formula	symmetry	theory	absolute difference between the RPA and DFT formation energies [eV/atom]
HfTi3	P63/mmc	derived from ABINIT (r2SCAN) and from the RPA on formation and cohesion (on r2SCAN's orbitals)	0.02
VCoSi	Pnma	derived from our DFT code (r2SCAN) and from the RPA on formation and cohesion (on r2SCAN's orbitals)	0.051
rutile TaO₂	-	derived from our DFT code (r2SCAN) and from the RPA on formation and cohesion (on r2SCAN's orbitals)	0.098
inverse perovskite Sc₃InN	-	derived from our DFT code (r2SCAN) and from the RPA on formation and cohesion (on r2SCAN's orbitals)	0.111
YPd₂Al	Fm3̄m	derived from ABINIT (r2SCAN) and from the RPA on formation and cohesion (on r2SCAN's orbitals)	0.02
TiV₂	P6/mmm	derived from our DFT code (r2SCAN) and from the RPA on formation and cohesion (on r2SCAN's orbitals)	0.008
Ir2Ge3	R-3c	derived from our DFT code (r2SCAN) and from the RPA on formation and cohesion (on r2SCAN's orbitals)	0.061
HfSi₂	P6₄22	derived from our DFT code (r2SCAN) and from the RPA on formation and cohesion (on r2SCAN's orbitals)	0.06